[r2SCAN+rVV10] OH/4H-SiC(0001) (one adsorbate on each top Si) after OH → F substitution at 6.1 nm⁻², lateral cell area of 0.98 nm² (remark: from a provisional projection; on the hexagonally stacked one of this polytype's two terraces; the starting surface has a lower form): ICOHP(F-Si), mean for added F bonded to 1 Si = -8.80 eV, mean ICOBI per F–Si bond, added F with 1 Si neighbours = 0.67
[r2SCAN+rVV10] Mo(CO)6 on amorphous SiO2 with 4.1 Si-CH3 groups/nm², adsorbed as the whole molecule, 0.69 per square nanometre (remark: one small patch, and a learned potential made the glass): net Bader charge of the adsorbate = -0.02 e, vacuum level shift upon adsorption = 0.18 eV
[RPBE//rev-vdW-DF2] the reaction Ti(N(CH3)2)Cl* → Ti(N(CH3)2)* + Cl* on Al-terminated Al3Ti(110) (remark: this method puts whole depositions too far uphill; the program warned about an electronic state): reaction energy relative to isolated adsorbed species, without coadsorbate interactions = 0.90 eV
[HSE06-D3(BJ)//r2SCAN+rVV10] amorphous Al2O3 with 7.2 OH/nm², reaction [C2H3O2]* + Ru(EtCp)2 → EtCp* + [C2H3O2]Ru(EtCp)* (Ru(EtCp)2 = bis(ethylcyclopentadienyl)ruthenium) at a full inhibitor layer of acetic acid (bound by AcOH + OH* → C2H3O2* + H2O; 5.4 per nm²), lateral cell area: 1.11 nm² (remark: not checked against measurements; crowded by its periodic images; from a constrained structure, not a true saddle; one patch of a glass that a learned potential made; the reference layer relaxed to a lower form; the slab has a lower form): activation barrier from the adsorbed state = 5.54 eV
[harmonic transition-state theory on optB88-vdW//rev-vdW-DF2] SiH2Cl(ads) → SiHCl(ads) + H(ads) on Si-terminated Mo3Si(110) (remark: the same calculation in rev-vdW-DF2 missed its lab check on barriers): log10 of the forward rate constant in s⁻¹ at 200 °C = 11.0, log10 of the forward rate constant in s⁻¹ at 300 °C = 11.4, log10 of the forward rate constant in s⁻¹ at 400 °C = 11.7, 300 °C reverse rate constant per site at unit coverages, log10(k/s⁻¹) = 13.1
[r2SCAN+rVV10] otherwise hydrogen-terminated Si(110) surface, reaction NH3(g) → NH2* + H* (dissociative adsorption) at two bonded surface atoms (bare Si and bare Si), 1.25 nm² slab cell: zero-point vibrational contribution to the activation energy out of the adsorbed precursor state = -0.20 eV, ΔZPE of the transition state relative to the separated reactants = -0.05 eV, zero-point energy correction to the adsorption energy before reaction = 0.15 eV, zero-point energy correction to the reaction energy from the separated reactants to the product = -0.01 eV
[ωB97M-V/C-PCM//B3LYP-D4] the aqueous cleavage of the Hf-O bond of Hf(OH)3-OHf(OH)3 (a cluster model of HfO2) by OH⁻, 2 further explicit waters, etchant at 1 mol/L, hydrolysis (remark: this method missed its lab check; the metal has fewer neighbors than in many solids, so may react far more easily than its film; the metal may hold too few waters; ωB97M-V's barriers on metals are below measured ones; forms with a further bridge, which can be much lower, were left out): Gibbs free energy barrier at 25 °C (largest rise from the reactants or any preceding minimum) = 78.7 kJ mol⁻¹, common logarithm of the transition-state theory (TST) rate per bond per second in 1 molar etchant at 25 °C = -1.0
[HSE06-D3(BJ)//r2SCAN+rVV10] amorphous HfO2 with 6.7 OH/nm², reaction PhCOOH → C7H5O2* + H* (by O-H scission; PhCOOH = benzoic acid), lateral cell area: 1.19 nm² (remark: not checked against measurements; one patch of a glass that a learned potential made; other bonds change too): reaction energy from the separated reactants to the adsorbed products = -1.62 eV
[r2SCAN with half a core hole] amorphous InGaZnO4 (cooled at 270 K/ps), O atom (neighbours Ga at 1.86 Å (which has 4 O), Zn at 1.96 Å (4 O), In at 2.31 Å (6 O), In at 2.35 Å (5 O)), defect-free, quenched sample 3, 1 eV broadening, energy scale calibrated to ZnO's measured peak (remark: such values missed their lab check; a learned potential made the glass): O K-edge XANES onset energy at σ = 0.25 Mb = 532.12 eV, E_centroid (O K-edge XAS, 528–548 eV) = 538.60 eV, position of the 1st of 4 absorption peaks at the O K edge = 535.6 eV, hν at the 2nd of 4 O K-edge absorption maxima = 537.6 eV, energy of the 3rd of 4 absorption maxima at the oxygen K edge = 541.4 eV, O K-edge XANES peak energy (peak 4 of 4) = 545.6 eV
[ωB97M-V//ωB97X-D3(BJ)] gas-phase dissociation HfCp2(NH2)⁺ → HfCp2 + NH2⁺ (remark: not checked against measurements; a ground state's spin is unsure): dissociation energy (T = 0 K) = 10.47 eV
[PBEsol on r2SCAN geometries] zirconium (Zr) (P6_3/mmc, No. 194), vacancy-assisted W migration, occupying the Zr lattice site, associated with a missing Zr atom (remark: not checked against measurements): E_m in the (001) plane = 0.79 eV, upper bound on the barrier to 3D long-range migration, E_m = 1.01 eV, peak energy of the highest impurity–vacancy exchange step, measured from the most strongly bound impurity–vacancy pair = 0.79 eV, vacancy–solute binding energy, positive for attraction = 0.18 eV
[r2SCAN+rVV10] wurtzite AlN co-doped with Mg (25% of cation sites) and Ge (25% of cation sites), σ = 0, monodomain, single SQS configuration, Al24Mg12Ge12N48 (remark: not checked against measurements): elastic tensor component C11 = 336 GPa, elastic tensor component C12 = 124 GPa, elastic tensor component C13 = 98 GPa, elastic tensor component C33 = 327 GPa, elastic tensor component C44 = 100 GPa
[rev-vdW-DF2] Al(CH3)2ClF(ads) → Al(CH3)2Cl(ads) + F(ads) on Al-terminated Al3Ta(110) (remark: this method puts whole depositions too far uphill): reaction energy relative to isolated adsorbed species, without coadsorbate interactions = 0.23 eV
[r2SCAN+rVV10//rev-vdW-DF2] dissociation step *SiH3SiH2 → *SiH3 + *SiH2 on the (111) facet of Mo (remark: the same calculation in rev-vdW-DF2 missed its lab check): E_TS − E_IS, with the adsorbed reactant as initial state = 0.13 eV
[rev-vdW-DF2] layer of surface-bound NH on (131)-oriented C54-TiSi2 with silicon–titanium termination (unit cell with a < b < c), simulation cell of 1.11 nm² in the surface plane: WF at 7.2 per nm² = 3.22 eV, Bader net charge per adsorbed species (mean) at 7.2/nm² = -1.39 e, WF at 9.0 per nm² = 2.80 eV, Bader net charge per adsorbed species (mean) at 9.0/nm² = -1.44 e
[RPBE on rescaled r2SCAN geometries] W (Im-3m), C trapped at a vacancy, C next to 5 W (remark: not checked against measurements): ZPE-uncorrected E_bind(C_i–vacancy) with attraction taken as positive = 1.98 eV, trapping energy of interstitial carbon at the vacancy (positive if trapping is favourable, including r2SCAN zero-point energy) = 2.00 eV
[LAK ΔSCF on r2SCAN geometries] amorphous In-Ga-Zn oxide (In:Ga:Zn = 1:3:2), O atom (neighbours Ga at 1.83 Å (which has 4 O), Ga at 1.85 Å (4 O), Zn at 1.94 Å (5 O); 2.35 Å from the defect) at interstitial H (charge -1; as H on metal; nearest metals Zn at 1.6 Å, In at 2.1 Å, Ga at 2.4 Å, Ga at 3.1 Å and Ga at 3.2 Å) (remark: not checked against measurements; a learned potential made the glass; usually not the lowest form at this charge; includes a lasting rearrangement of the glass; without the cell's charged background, about 0.2 eV higher per unit of positive charge): O 1s binding energy relative to the average for oxygen in the defect-free film = -0.29 eV
[rev-vdW-DF2] clean GaN(10-10) surface with an adsorbed Sb_3 cluster, minimum-energy configuration found, non-reacted with the surface (remark: the same calculation in r2SCAN+rVV10 missed its lab check): energy gain per atom on clustering of isolated adatoms (positive if clustering is favourable) = 0.68 eV, energy required to detach a single atom from the cluster onto the bare surface as an isolated adatom = 0.48 eV, binding energy per atom relative to free atoms (positive = bound) = 3.13 eV
[scalar-relativistic r2SCAN] isolated neutral Sc–Sc atom pair, energetically most favorable electronic state identified: E(HOMO) at a distance of 1.1 Å = -3.26 eV, E(HOMO) at a distance of 1.2 Å = -2.61 eV, E(HOMO) at a distance of 1.3 Å = -2.23 eV, E(HOMO) at a distance of 1.4 Å = -2.03 eV, E(HOMO) at a distance of 1.5 Å = -1.96 eV, E(HOMO) at a distance of 1.6 Å = -2.83 eV
[DD-PBE0 on r2SCAN geometries] added Mo atom in a-TiO2, q = +3 e, Fermi level in mid-gap, arithmetic mean over the global-minimum sites of the cells (remark: not checked against measurements; a learned potential made the glass): solution energy referenced to the isolated Mo atom = -8.44 eV
[TASK] •N=Si2 center near the interface of Si3N4 on Si(001), 4.4 Å into the a-Si3N4 from interface 1 (remark: one site in one model; shallow levels aren't counted): stable charge state throughout the Si band gap = -1 e
[LDA] polar Pca2₁ phase of Hf0.5Zr0.5O2 with 3.12 cat.% Be and compensating vacancies on 1.56% of O sites, fully relaxed, single Zr16Hf15BeO63 SQS (remark: not checked against measurements): mean optical dielectric constant = 5.23
[r2SCAN+rVV10] gaseous bis(ethylcyclopentadienyl)ruthenium (Ru(EtCp)2), C atom (bonded to 2 H and 2 C; one of 2 alike), isolated molecule: length of the shortest carbon–hydrogen bond = 1.09 Å, longest C–H bond = 1.10 Å, minimum bond distance r_min(C–C) = 1.50 Å, longest C–C bond = 1.52 Å
[PBEsol ΔSCF on r2SCAN geometries] wurtzite AlN (P63mc), As on Al's site, charge 0, atom: Al with 5 N at 1.93 to 2.06 Å, 4.7 Å from the defect (remark: such values missed their lab check, which had only other elements): Al 2p core-electron binding energy shift (ΔCEBE) relative to the pristine lattice = -0.28 eV
[ωB97M-V/SMD//B3LYP-D4] the aqueous reaction SiF3(NHSiH3) + H3PO4 → SiH3(NH2) + SiF3(OP(O)(OH)2), undissociated molecules at 1 mol/L in pure water, no explicit solvent (remark: checked against only a few measurements): reaction Gibbs energy Δ_rG at 25 °C = -6.0 kJ mol⁻¹, electronic reaction energy = -6.4 kJ mol⁻¹
[r2SCAN+rVV10] Hf(NEtMe)4 adsorbed on β-Si3N4(0001) with 6.0 OH and 6.0 NH per nm², adsorbed as the whole molecule, 0.67 per square nanometre (remark: the surface is metastable, as it has a lower form; at best metastable, as a reacted form is lower in r2SCAN+rVV10): shortest donor-H-to-acceptor distance in O-H···N hydrogen bonds from the surface = 1.58 Å, largest Δr(Hf–N) upon adsorption = 0.063 Å, largest Δr(C–N) upon adsorption = 0.018 Å
[PBEsol on rescaled r2SCAN geometries] TaN (P-6m2), H migration by the interstitial mechanism (remark: not checked against measurements): migration energy for three-dimensional diffusion excluding zero-point energy = 2.45 eV, ZPE-corrected 3D migration barrier (ZPE from r2SCAN) = 2.44 eV
[RPBE ΔSCF on r2SCAN+rVV10 geometries] pristine Ru(0001), C atom (in C8H10O2Ru; bonded to 2 H, C and Ru; one of 2 alike) of the adsorbed product of the step Ru(dmbd)(CO)3 → Ru(dmbd)(CO)2* + CO* (dmbd = 2,3-dimethylbutadiene), surface coverage 0.99 nm⁻² (remark: not checked against measurements; the product may have lower forms; a charge-transfer final state, so the main line may lie higher): core-level C 1s binding-energy shift (relative to C bonded to 2 H, C and Ru in gaseous Ru(dmbd)(CO)3, after adding the adsorbate-free surface's work function) = -1.23 eV
[DLPNO-CCSD(T)/CBS//B3LYP-D4 plus ωB97M-V/SMD solvation] In–As bond cleavage in In(OH)2(H2O)-AsH2 (a cluster model of InAs) by OH⁻ in aqueous solution, hydrolytic pathway, 1 M etchant, 3 added explicit waters (remark: this method missed its lab check; the metal has fewer neighbors than in many solids, so may react far more easily than its film; the metal may hold too few waters; ωB97M-V's barriers on metals are below measured ones): Gibbs free energy barrier at 25 °C (largest rise from the reactants or any preceding minimum) = 113.6 kJ mol⁻¹, common logarithm of the transition-state theory (TST) rate per bond per second in 1 molar etchant at 25 °C = -7.1
[GGA-PBEsol] t-phase Hf0.5Zr0.5O2 (space group P42/nmc) with 6.25 cation% Y and 6.25 cation% Ta, film constrained in plane to the (001) net of the polar phase, biaxially strained by -2%, own lowest-energy orientation, alloy modeled by one Hf14Zr14Y2Ta2O64 SQS (remark: not checked against measurements): smallest pseudocubic lattice constant = 4.943 Å, intermediate axis length of the pseudocubic unit cell = 5.142 Å, length of the longest pseudocubic cell edge = 5.186 Å
[r2SCAN+rVV10] polar orthorhombic (Pca21) HfO2 with Si on 6.25% of the cation sites, film orientation (001), biaxial strain -3%, alloy model: one Hf30Si2O64 SQS, domain state: single, tensor axes: 1 = long axis, 3 = P direction from the fluorite reference: C33 (clamped-ion) = 462 GPa
[r²SCAN] a-In–Ga–Zn–O with cation ratio In:Ga:Zn = 4:2:3, O atom (bonded to 1 In, 1 Ga and 1 Zn; 2.67 Å from the defect) at interstitial H (charge -1; as H on metal; nearest metals Zn at 1.7 Å, Zn at 1.8 Å, In at 2.4 Å, In at 3.2 Å and Ga at 3.2 Å) (remark: such values missed their lab check; a learned potential made the glass; usually not the lowest form at this charge; includes a lasting rearrangement of the glass): electric quadrupole coupling constant C_Q of the O-17 nucleus = 4.89 MHz, asymmetry η_Q of the quadrupole coupling tensor = 0.15